Q: What does PBE0-D3(BJ)//ωB97X-D3(BJ) give for electron-impact dissociative ionization of gaseous TeH(hmds) to neutral TeH and a rearranged hmds⁺ cation, with 2 electrons leaving (hmds: bis(trimethylsilyl)amido) (remark: not checked against measurements)?
A: The thermochemical threshold Eth(0 K) is 7.88 eV.

Q: What does r²SCAN-D4//ωB97X-D3(BJ) give for the gas-phase dissociative electron attachment e⁻ + V(O)Et3 → VEt3⁻ (rearranged) + O (remark: not checked against measurements)?
A: The thermochemical threshold Eth(0 K) is 6.26 eV.

Task: estimate the PBE0-D3(BJ)//ωB97X-D3(BJ) result for the gas-phase dissociative ionization e⁻ + Y(NMe2)2(OH) → Y(NMe2)2⁺ + OH + 2 e⁻ (remark: not checked against measurements).
Answer: thermochemical threshold Eth(0 K) 10.34 eV

Task: estimate the PBE0-D3(BJ)//ωB97X-D3(BJ) result for the gas-phase dissociative ionization e⁻ + ReO(NMe2) → ReO + NMe2⁺ (rearranged) + 2 e⁻ (remark: not checked against measurements; a ground state's spin is unsure; lacks the spin-orbit correction).
Answer: thermochemical threshold Eth(0 K) 9.84 eV